DFT results

gas-phase reaction Cu(iPr-fmd) → Cu + iPr-fmd, iPr-fmd: N,N'-diisopropylformamidinato / a collision-limit estimate on ωB97M-V//PBE0-D3(BJ) (remark: not checked against measurements) / log10 of an upper bound on the high-pressure rate constant in s⁻¹ (200 °C) -12.4 / log10 of an upper bound on the high-pressure rate constant in s⁻¹ (300 °C) -7.2 / log10 of an upper bound on the high-pressure rate constant in s⁻¹ (400 °C) -3.5
the gas-phase reaction NiMe2(cod) → NiMe(cod) + Me, cod: 1,5-cyclooctadiene / a collision-limit estimate on CCSD(T)//PBE0-D3(BJ) (remark: not checked against measurements; a large T1 diagnostic) / log10 of an upper bound on the high-pressure rate constant in s⁻¹ (200 °C) -3.9 / log10 of an upper bound on the high-pressure rate constant in s⁻¹ (300 °C) 0.2 / log10 of an upper bound on the high-pressure rate constant in s⁻¹ (400 °C) 3.0
gas-phase reaction GeMe2F2 → GeMeF2 + Me / a collision-limit estimate on r²SCAN-D4//PBE0-D3(BJ) (remark: not checked against measurements) / log10 of an upper bound on the high-pressure rate constant in s⁻¹ (200 °C) -16.2 / log10 of an upper bound on the high-pressure rate constant in s⁻¹ (300 °C) -10.1 / log10 of an upper bound on the high-pressure rate constant in s⁻¹ (400 °C) -5.8
gas-phase reaction MoCl5Br → MoCl5 + Br / a collision-limit estimate on ωB97M(2)//PBE0-D3(BJ) (remark: not checked against measurements) / log10 of an upper bound on the high-pressure rate constant in s⁻¹ (200 °C) 9.1 / log10 of an upper bound on the high-pressure rate constant in s⁻¹ (300 °C) 10.5 / log10 of an upper bound on the high-pressure rate constant in s⁻¹ (400 °C) 11.4
gas-phase reaction As(nPr)Cl2 → AsCl2 + nPr / a collision-limit estimate on r²SCAN-D4//PBE0-D3(BJ) (remark: not checked against measurements) / log10 of an upper bound on the high-pressure rate constant in s⁻¹ (200 °C) -5.5 / log10 of an upper bound on the high-pressure rate constant in s⁻¹ (300 °C) -1.0 / log10 of an upper bound on the high-pressure rate constant in s⁻¹ (400 °C) 2.1
gas-phase reaction TaCl(OiPr)4 → Ta(OiPr)4 + Cl / a collision-limit estimate on PBE0-D3(BJ) (remark: not checked against measurements) / log10 of an upper bound on the high-pressure rate constant in s⁻¹ (200 °C) -33.2 / log10 of an upper bound on the high-pressure rate constant in s⁻¹ (300 °C) -24.4 / log10 of an upper bound on the high-pressure rate constant in s⁻¹ (400 °C) -18.3
gas-phase reaction Hf(NMe2)3(SH) → Hf(NMe2)3 + SH / a collision-limit estimate on PBE0-D3(BJ) (remark: not checked against measurements) / log10 of an upper bound on the high-pressure rate constant in s⁻¹ (200 °C) -28.5 / log10 of an upper bound on the high-pressure rate constant in s⁻¹ (300 °C) -20.5 / log10 of an upper bound on the high-pressure rate constant in s⁻¹ (400 °C) -14.8
gas-phase reaction Si(OMe)3(Me-amd) → Si(OMe)3 + Me-amd, Me-amd: N,N'-dimethylacetamidinato / a collision-limit estimate on CCSD(T)//PBE0-D3(BJ) (remark: not checked against measurements; the program warned about an electronic state) / log10 of an upper bound on the high-pressure rate constant in s⁻¹ (200 °C) -29.2 / log10 of an upper bound on the high-pressure rate constant in s⁻¹ (300 °C) -20.5 / log10 of an upper bound on the high-pressure rate constant in s⁻¹ (400 °C) -14.4
gas-phase reaction BH2(OiPr) → BH2 + OiPr / a collision-limit estimate on r²SCAN-D4//PBE0-D3(BJ) (remark: not checked against measurements) / log10 of an upper bound on the high-pressure rate constant in s⁻¹ (200 °C) -43.1 / log10 of an upper bound on the high-pressure rate constant in s⁻¹ (300 °C) -32.3 / log10 of an upper bound on the high-pressure rate constant in s⁻¹ (400 °C) -24.6
gas-phase reaction BH2(SiH3) → BH2 + SiH3 / a collision-limit estimate on CCSD(T)//PBE0-D3(BJ) (remark: not checked against measurements) / log10 of an upper bound on the high-pressure rate constant in s⁻¹ (200 °C) -21.8 / log10 of an upper bound on the high-pressure rate constant in s⁻¹ (300 °C) -15.0 / log10 of an upper bound on the high-pressure rate constant in s⁻¹ (400 °C) -10.2
gas-phase reaction SiCl3(hmds) → SiCl3 + hmds, hmds: bis(trimethylsilyl)amido / a collision-limit estimate on ωB97M(2)//PBE0-D3(BJ) (remark: not checked against measurements) / log10 of an upper bound on the high-pressure rate constant in s⁻¹ (200 °C) -31.6 / log10 of an upper bound on the high-pressure rate constant in s⁻¹ (300 °C) -22.3 / log10 of an upper bound on the high-pressure rate constant in s⁻¹ (400 °C) -15.9
gas-phase reaction Co(iPr-amd)3 → Co(iPr-amd)2 + iPr-amd, iPr-amd: N,N'-diisopropylacetamidinato / a collision-limit estimate on ωB97M(2)//PBE0-D3(BJ) (remark: not checked against measurements; the functionals disagree widely; far from the other functionals) / log10 of an upper bound on the high-pressure rate constant in s⁻¹ (200 °C) -1.5 / log10 of an upper bound on the high-pressure rate constant in s⁻¹ (300 °C) 3.0 / log10 of an upper bound on the high-pressure rate constant in s⁻¹ (400 °C) 6.1
the gas-phase reaction Ti(MeCp)Et3 → Ti(MeCp)Et2 + Et / a collision-limit estimate on CCSD(T)//PBE0-D3(BJ) (remark: not checked against measurements) / log10 of an upper bound on the high-pressure rate constant in s⁻¹ (200 °C) -5.4 / log10 of an upper bound on the high-pressure rate constant in s⁻¹ (300 °C) -1.1 / log10 of an upper bound on the high-pressure rate constant in s⁻¹ (400 °C) 2.0
gas-phase reaction GeH3(CF3) → GeH3 + CF3 / a collision-limit estimate on PBE0-D3(BJ) (remark: not checked against measurements) / log10 of an upper bound on the high-pressure rate constant in s⁻¹ (200 °C) -14.8 / log10 of an upper bound on the high-pressure rate constant in s⁻¹ (300 °C) -9.0 / log10 of an upper bound on the high-pressure rate constant in s⁻¹ (400 °C) -5.0
gas-phase reaction Si(NHMe)(OMe)3 → Si(OMe)3 + NHMe / a collision-limit estimate on PBE0-D3(BJ) (remark: not checked against measurements) / log10 of an upper bound on the high-pressure rate constant in s⁻¹ (200 °C) -28.3 / log10 of an upper bound on the high-pressure rate constant in s⁻¹ (300 °C) -20.0 / log10 of an upper bound on the high-pressure rate constant in s⁻¹ (400 °C) -14.1
gas-phase reaction GaMe2(NMe2) → GaMe2 + NMe2 / a collision-limit estimate on ωB97M-V//PBE0-D3(BJ) (remark: not checked against measurements) / log10 of an upper bound on the high-pressure rate constant in s⁻¹ (200 °C) -17.0 / log10 of an upper bound on the high-pressure rate constant in s⁻¹ (300 °C) -10.6 / log10 of an upper bound on the high-pressure rate constant in s⁻¹ (400 °C) -6.1
gas-phase reaction Sn(OMe)2 → Sn(OMe) + OMe / a collision-limit estimate on CCSD(T)//PBE0-D3(BJ) (remark: not checked against measurements) / log10 of an upper bound on the high-pressure rate constant in s⁻¹ (200 °C) -19.8 / log10 of an upper bound on the high-pressure rate constant in s⁻¹ (300 °C) -13.1 / log10 of an upper bound on the high-pressure rate constant in s⁻¹ (400 °C) -8.5
gas-phase reaction MgMeCl → MgCl + Me / a collision-limit estimate on r²SCAN-D4//PBE0-D3(BJ) (remark: not checked against measurements) / log10 of an upper bound on the high-pressure rate constant in s⁻¹ (200 °C) -9.3 / log10 of an upper bound on the high-pressure rate constant in s⁻¹ (300 °C) -4.7 / log10 of an upper bound on the high-pressure rate constant in s⁻¹ (400 °C) -1.4
gas-phase reaction Cu(hfac)(PF3) → Cu(hfac) + PF3, hfac: hexafluoroacetylacetonato / a collision-limit estimate on ωB97M-V//PBE0-D3(BJ) (remark: not checked against measurements) / log10 of an upper bound on the high-pressure rate constant in s⁻¹ (200 °C) 3.8 / log10 of an upper bound on the high-pressure rate constant in s⁻¹ (300 °C) 6.3 / log10 of an upper bound on the high-pressure rate constant in s⁻¹ (400 °C) 8.1
gas-phase reaction SiH2(OMe2) → SiH2 + Me2O / a collision-limit estimate on PBE0-D3(BJ) (remark: not checked against measurements) / log10 of an upper bound on the high-pressure rate constant in s⁻¹ (200 °C) 7.3 / log10 of an upper bound on the high-pressure rate constant in s⁻¹ (300 °C) 9.0 / log10 of an upper bound on the high-pressure rate constant in s⁻¹ (400 °C) 10.1
gas-phase reaction Ni(CO)3(PMe3) → Ni(CO)2(PMe3) + CO / a collision-limit estimate on CCSD(T)//PBE0-D3(BJ) (remark: not checked against measurements; the program warned about an electronic state) / log10 of an upper bound on the high-pressure rate constant in s⁻¹ (200 °C) 3.8 / log10 of an upper bound on the high-pressure rate constant in s⁻¹ (300 °C) 6.4 / log10 of an upper bound on the high-pressure rate constant in s⁻¹ (400 °C) 8.3
gas-phase reaction Hf(NMe2)3(NiPr2) → Hf(NMe2)3 + NiPr2 / a collision-limit estimate on PBE0-D3(BJ) (remark: not checked against measurements) / log10 of an upper bound on the high-pressure rate constant in s⁻¹ (200 °C) -21.0 / log10 of an upper bound on the high-pressure rate constant in s⁻¹ (300 °C) -13.8 / log10 of an upper bound on the high-pressure rate constant in s⁻¹ (400 °C) -8.7
gas-phase reaction V(NtBu)Me3 → V(NtBu)Me2 + Me / a collision-limit estimate on PBE0-D3(BJ) (remark: not checked against measurements) / log10 of an upper bound on the high-pressure rate constant in s⁻¹ (200 °C) -7.3 / log10 of an upper bound on the high-pressure rate constant in s⁻¹ (300 °C) -2.8 / log10 of an upper bound on the high-pressure rate constant in s⁻¹ (400 °C) 0.3
gas-phase reaction Al(tBu)Cl2 → AlCl2 + tBu / a collision-limit estimate on ωB97M(2)//PBE0-D3(BJ) (remark: not checked against measurements) / log10 of an upper bound on the high-pressure rate constant in s⁻¹ (200 °C) -14.2 / log10 of an upper bound on the high-pressure rate constant in s⁻¹ (300 °C) -8.4 / log10 of an upper bound on the high-pressure rate constant in s⁻¹ (400 °C) -4.3
gas-phase reaction B(allyl)Cl2 → BCl2 + allyl / a collision-limit estimate on ωB97M-V//PBE0-D3(BJ) (remark: not checked against measurements) / log10 of an upper bound on the high-pressure rate constant in s⁻¹ (200 °C) -23.2 / log10 of an upper bound on the high-pressure rate constant in s⁻¹ (300 °C) -15.9 / log10 of an upper bound on the high-pressure rate constant in s⁻¹ (400 °C) -10.8
the gas-phase reaction GeCl2(NMe3) → GeCl2 + NMe3 / a collision-limit estimate on CCSD(T)//PBE0-D3(BJ) (remark: not checked against measurements) / log10 of an upper bound on the high-pressure rate constant in s⁻¹ (200 °C) 5.7 / log10 of an upper bound on the high-pressure rate constant in s⁻¹ (300 °C) 7.9 / log10 of an upper bound on the high-pressure rate constant in s⁻¹ (400 °C) 9.4
gas-phase reaction SnMe3(CH2SiMe3) → SnMe3 + CH2SiMe3 / a collision-limit estimate on ωB97M-V//PBE0-D3(BJ) (remark: not checked against measurements) / log10 of an upper bound on the high-pressure rate constant in s⁻¹ (200 °C) -12.7 / log10 of an upper bound on the high-pressure rate constant in s⁻¹ (300 °C) -6.9 / log10 of an upper bound on the high-pressure rate constant in s⁻¹ (400 °C) -2.9
gas-phase reaction W(CO)5(CNMe) → W(CO)4(CNMe) + CO, CNMe: methyl isocyanide / a collision-limit estimate on r²SCAN-D4//PBE0-D3(BJ) (remark: not checked against measurements) / log10 of an upper bound on the high-pressure rate constant in s⁻¹ (200 °C) -2.5 / log10 of an upper bound on the high-pressure rate constant in s⁻¹ (300 °C) 1.4 / log10 of an upper bound on the high-pressure rate constant in s⁻¹ (400 °C) 4.0
gas-phase reaction ScCp3 → ScCp2 + Cp / a collision-limit estimate on ωB97M-V//PBE0-D3(BJ) (remark: not checked against measurements) / log10 of an upper bound on the high-pressure rate constant in s⁻¹ (200 °C) -11.0 / log10 of an upper bound on the high-pressure rate constant in s⁻¹ (300 °C) -5.5 / log10 of an upper bound on the high-pressure rate constant in s⁻¹ (400 °C) -1.6
gas-phase reaction GaH2Me → GaH2 + Me / a collision-limit estimate on PBE0-D3(BJ) (remark: not checked against measurements) / log10 of an upper bound on the high-pressure rate constant in s⁻¹ (200 °C) -16.1 / log10 of an upper bound on the high-pressure rate constant in s⁻¹ (300 °C) -10.1 / log10 of an upper bound on the high-pressure rate constant in s⁻¹ (400 °C) -6.0
gas-phase reaction Ir(acac)(C4H6) → Ir(acac) + butadiene, C4H6: butadiene, acac: acetylacetonato / a collision-limit estimate on ωB97M(2)//PBE0-D3(BJ) (remark: not checked against measurements) / log10 of an upper bound on the high-pressure rate constant in s⁻¹ (200 °C) -27.4 / log10 of an upper bound on the high-pressure rate constant in s⁻¹ (300 °C) -19.1 / log10 of an upper bound on the high-pressure rate constant in s⁻¹ (400 °C) -13.3
gas-phase reaction WCl2(NH2)4 → WCl(NH2)4 + Cl / a collision-limit estimate on ωB97M-V//PBE0-D3(BJ) (remark: not checked against measurements) / log10 of an upper bound on the high-pressure rate constant in s⁻¹ (200 °C) -6.7 / log10 of an upper bound on the high-pressure rate constant in s⁻¹ (300 °C) -2.5 / log10 of an upper bound on the high-pressure rate constant in s⁻¹ (400 °C) 0.5